Calculated properties

## cubic Sr₂P (space group Fd3̄m, cubic)
SevenNet-l3i5 (machine-learned potential) results
ΔH_f: -0.9 eV atom⁻¹